Computed values

Within DFT-r2SCAN, MgNb3Ir4 (space group P4/mmm, #123) is found to have an interband ε2 at 3 eV of 22 and an interband ε2 at 5 eV of 14.
AgAu2Zn6 (space group C2/m, #12) was studied in DFT-r2SCAN, where its interband ε2 at 3 eV equals 9.3 and its interband ε2 at 5 eV equals 4.0.
Fe3Si (space group P6_3/mmc, #194) was studied in DFT-r2SCAN, where its interband ε2 at 3 eV equals 13 and its interband ε2 at 5 eV equals 8.1.
Within DFT-r2SCAN, Zr2CuZn (space group P4/mmm, #123) is found to have an interband ε2 at 3 eV of 13 and an interband ε2 at 5 eV of 8.6.
LaB2C2 (space group P4/mbm, #127) was studied in DFT-r2SCAN, where its interband ε2 at 0.5 eV equals 15, its interband ε2 at 0.75 eV equals 3.2, its interband ε2 at 1 eV equals 1.9, its interband ε2 at 1.25 eV equals 4.5, its interband ε2 at 1.5 eV equals 2.9 and its interband ε2 at 2 eV equals 5.9.
Within r2SCAN+rVV10, Y6Bi2Sb3Te (space group C2/m, #12) is found to have an interband ε2 at 3 eV of 11 and an interband ε2 at 5 eV of 10.
LuFeC2 (space group Amm2, #38) was studied in DFT-r2SCAN, where its interband ε2 at 0.5 eV equals 20, its interband ε2 at 0.75 eV equals 7.1, its interband ε2 at 1 eV equals 6.6, its interband ε2 at 1.25 eV equals 8.5, its interband ε2 at 1.5 eV equals 11 and its interband ε2 at 2 eV equals 13.
MgPd3Ag2 (space group Cmmm, #65) was studied in DFT-r2SCAN, where its interband ε2 at 3 eV equals 8.6 and its interband ε2 at 5 eV equals 4.3.
HfZrCu2Ga2 (space group P-6m2, #187) was studied in DFT-r2SCAN, where its interband ε2 at 3 eV equals 13 and its interband ε2 at 5 eV equals 11.
Sr2Rh4IrSn3 (space group P-4m2) was studied in DFT-r2SCAN, where its interband ε2 at 3 eV equals 11 and its interband ε2 at 5 eV equals 5.1.
Li2Ce2Ge3 (space group Cmcm, #63) was studied in DFT-r2SCAN, where its interband ε2 at 0.5 eV equals 32, its interband ε2 at 0.75 eV equals 19, its interband ε2 at 1 eV equals 16, its interband ε2 at 1.25 eV equals 16, its interband ε2 at 1.5 eV equals 15 and its interband ε2 at 2 eV equals 18.
Within DFT-r2SCAN, Mg4RhIrSi2 (space group P-6m2, #187) is found to have an interband ε2 at 3 eV of 9.7 and an interband ε2 at 5 eV of 8.0.